First-principles data

[HSE06+D3(BJ)] ZrNbTe4 (C2/m), neutral Te-on-Nb antisite, 36-atom cell: density of states within about 0.4 eV of the Fermi level = 0.372 states/eV per atom
[PBEsol+U] monoclinic Ni₅Pt₃GeSi₃ (Pm): density of states within about 0.4 eV of the Fermi level = 0.218 states/eV per atom
[r2SCAN+rVV10] Ta2WMoN4 (P2/m), neutral Ta vacancy (site 2 of 2), 32-atom cell: density of states within about 0.4 eV of the Fermi level = 0.341 states/eV per atom
[GAM] tetragonal CaSi₃ (I4/mmm), Si-site As (site 2 of 2), on 1 of 48 sublattice sites: density of states within about 0.4 eV of the Fermi level = 0.335 states/eV per atom
[GGA-PBEsol] trigonal Zn₃AuPt₂Y₃ (P31m): density of states within about 0.4 eV of the Fermi level = 0.638 states/eV per atom
[MS-B86bl] trigonal Pt₂Ti₂SSe₇ (P3m1): density of states within about 0.4 eV of the Fermi level = 0.299 states/eV per atom
[DFT-LDA] D022 Al₃Nb, Al-site Cu (site 2 of 2), on 1 of 27 sublattice sites: density of states within about 0.4 eV of the Fermi level = 0.265 states/eV per atom
[r2SCAN+SOC] tetragonal Nb₅Ta₂ (I4/mmm), neutral Nb-site vacancy (site 1 of 3), 35-atom supercell: density of states within about 0.4 eV of the Fermi level = 1.315 states/eV per atom